With TASK, we obtain for interstitial H near the interface of nitrided SiO2 on Si(110) (amorphous SiO₂ layer, 0.5 Å away from interface 1, bonded to 1 nitrogen when the charge is +1 and to 1 silicon when it is -1) (remark: one site in one model; one charge is only metastable; the H stays a proton, with its electrons on the stack's own atoms; the same calculation in HSE06 missed its lab check) an E(+1/0) − E_V, with E_V of Si of 1.33 eV.